First-principles data

Compound; System; Functional; Remark; Activation energy from the adsorbed reactant [eV]
Si3H8* → SiH3SiH2SiH2* + H* on the Ni-terminated δ-Ni2Si(100) surface (b < a < c setting) with 5.7 Cl/nm² preadsorbed; supercell area of 1.05 nm²; RPBE//rev-vdW-DF2; "an adsorbed state may be short-lived; it may split as it lands"; 0.86